According to r2SCAN+rVV10, LaGe₃ (space group #63) has a bulk modulus of 74 GPa.
According to r2SCAN, the (001) surface plane of Au₂Ge (space group #60) has a work function of 4.74 eV.
At the r2SCAN level, AuSi₇O₁₆ (space group #5) (remark: the magnetic order is undecided) shows a net moment of 0.04 μB per atom.
At the r2SCAN level, Mo₃₂C₁₅F (space group #3) (spin-restricted) shows a volume of 12.5 Å³ per atom.
According to QSGW, Zn₂K₄Cs₂O₅ (space group #12) has a least direct gap by QSGW of 5.55 eV.
According to r2SCAN, B20 cobalt monogermanide (space group #198) (spin-restricted) has an energy of formation of -0.02 eV per atom.
According to r2SCAN, CuNi3O6 (space group P-1) has a volume of 10.2 Å³ per atom.
At the r2SCAN+U+rVV10 level, Nb₂PdO₆ (space group #15) shows an energy of formation of -2.24 eV per atom.
At the evGW0 level, spinel zinc indate shows a calculated band gap of 3.50 eV.
At the PBEsol level, Co₂ZrSi₂ (space group #139) shows a net moment of 0.00 μB per atom.
According to r2SCAN+rVV10, Ge₂Te₂Se (space group #43) has a density of 4.88 g/cm³, an energy above competing phases of 8 meV/atom and a cohesive energy of 3.29 eV/atom.
At the r2SCAN+rVV10 level, the (001) surface of Ge2SiSe6 (space group I-42d) shows a surface energy of 0.64 J/m².
At the PBEsol level, Nb₄SrO₆ (space group #123) shows a net moment of 0.00 μB per atom.
At the r2SCAN level, the (100) surface plane of Al₂Ba₄Te₂S₅ (space group #127) shows a surface energy of 0.46 J/m².
According to r2SCAN, zinc gallate spinel has a density of 6.18 g/cm³, an energy above competing phases of -54 meV/atom and a cohesive energy of 4.66 eV/atom. Experimentally, ZnGa2O4 (Fd-3m) has a density of 6.15 g/cm³.
According to HSE06, Li₂TeCl₆ (space group #150) has a calculated band gap of 3.78 eV.
At the r2SCAN's harmonic phonons level, Li₂KSbS₄ (space group #121) shows a zero-point shift of the gap at a fixed lattice, with r2SCAN's phonons of -251 meV and a shift of the gap at 300 K at a fixed lattice, with r2SCAN's phonons of -419 meV.
At the r2SCAN+rVV10 level, Pb₂O₃ (lead sesquioxide) (space group #14) shows a density of 10.01 g/cm³, an energy above competing phases of -5 meV/atom and a cohesive energy of 4.10 eV/atom. In experiments on it, the density is 10.05 g/cm³ (298 K).
At the RPBE level, the (10-10) surface plane of TlY₃ (space group #194) shows an adsorption energy of COOH by RPBE of -2.84 eV, an adsorption energy of HCOO by RPBE of -4.32 eV and an adsorption energy of COOH less that of HCOO by RPBE of 1.476 eV.
According to r2SCAN, Ru₄₇Co₁₆Mg (space group #8) has a shear modulus of 154 GPa and a Young's modulus of 389 GPa.
According to HSEsol, SnHg₈Mg₇Si₁₆As₃₂ (space group #82) has a volume of 23.3 Å³ per atom.
According to PBEsol, ScZr2N3 (space group Immm) has a shear modulus of 174 GPa and a Young's modulus of 424 GPa.
At the r2SCAN level, Ga₇CuSi₈O₂₈ (space group #1) (spin-restricted) shows an energy of formation of -2.45 eV per atom.
At the r2SCAN level, the (010) surface of La3PdCu3 (space group Cmcm) (remark: on (010), C next to La, H to Cu and La) shows a barrier to splitting gaseous CH4 in r2SCAN of 0.643 eV, a barrier to splitting adsorbed CH4 in r2SCAN of 0.78 eV, a transition-state energy for splitting CH4 in r2SCAN of 0.64 eV and an energy of CH4's fragments side by side in r2SCAN of -0.33 eV.